Simulation summary

MS2 run on zinc-blende SiC, Si-site In (In_Si), substitution level 1/27 (remark: doubtful: it includes the strain energy of another functional's geometry) finished: substitution energy = 4.53 eV
r2SCAN run on tin silicide (SnSi3) [P3m1], Sn-site Al (Al_Sn), substitution level 1/9 finished: substitution energy = -0.20 eV
PET-OMAD-S (machine-learned potential) run on Y2CoAgBi2 intermetallic [R3m], Y-site Hf (Hf_Y) (next to 1 Co), substitution level 1/8 finished: substitution energy = 1.44 eV
SevenNet-l3i5 (machine-learned potential) run on Nb3W intermetallic [Fm-3m], W-site In (In_W), substitution level 1/8 finished: substitution energy = 0.93 eV
PBE run on Nb2W2CN3 [Pm], Mn substituting for W (next to 2 C and 4 N), 1 in 6 (remark: doubtful: it includes the strain energy of another functional's geometry) finished: substitution energy = 0.30 eV
PET-MAD-S 1.6+D3(BJ) (machine-learned potential) run on Mo4S3Se5 [P3m1], S-site As (As_S) (site 3 of 3), substitution level 1/9 finished: substitution energy = 1.45 eV
PBEsol run on Ti4NbAl2C3 [R3m], S substituting for C (site 1 of 3), 1 in 12 finished: substitution energy = 0.78 eV
PBEsol run on indium gallium arsenide (InGa2As3) [P21], Ga-site Ge (Ge_Ga) (site 1 of 2), substitution level 1/8 (remark: doubtful) finished: substitution energy = 1.03 eV